Simulation summary

Zr3Se4Te2 in C2/m by MS1 => DOS near EF (about ±0.2 eV) 0.084 states/eV per atom
Co4AgAl5 in P4/mmm, (110) surface, 6.0 Å film by PBEsol => DOS near EF (about ±0.2 eV) 0.808 states/eV per atom
MgHg2Zn2Se5 in I-4m2, Be substituting for Mg, 1 in 5 by DD-PBE0 => calculated largest spacing between adjacent energy levels near the Fermi level 1.282 eV, calculated HOMO-LUMO energy gap ΔEHL 1.282 eV
Mo3ReSe8 in Imm2 by r2SCAN+D3(BJ) => unit-cell parameter a 3.282 Å, b 26.03 Å, lattice parameter c 5.730 Å
beta′-Mg9Si5 by PBEsol+D3 (remark: doubtful: it includes the strain energy of another functional's geometry) => formation enthalpy -0.17 eV/atom
Pt5Cu3 in R-3m by SevenNet-0 (machine-learned potential) => compression modulus 204 GPa
V2In(110) surface in I4/mmm, 11.2 Å film by optB88-vdW => WF 4.67 eV
Ti2CoCuAl4 in R-3m, neutral missing aluminum atom (8-fold site), 32-atom cell by HISS => DOS near EF (about ±0.4 eV) 0.223 states/eV per atom, near-EF spin polarization 16.80 %, net spin magnetic moment per cell 11.01 μ_B, largest local spin magnetic moment μ_spin 1.813 μ_B